Computed values

According to r2SCAN, the palladium germanide Pd₁₃Ge₂ (#2) has a H adsorption energy (r2SCAN) of -0.73 eV, a r²SCAN adsorption energy of CO of -2.259 eV and an E_ads(H) − E_ads(CO) (r²SCAN) of 1.53 eV.